Computed values

tetragonal TaIr₂Cu (space group I4/mmm, tetragonal), +1.6% biaxial strain in the (001) plane by OFR2 → electronic density of states near the Fermi level (within about 0.2 eV) 0.477 states/eV per atom, average electron speed at the Fermi level 5.477 10⁵ m/s, strain energy 4.492 meV atom⁻¹, average in-plane stress (tensile positive) 3.291 GPa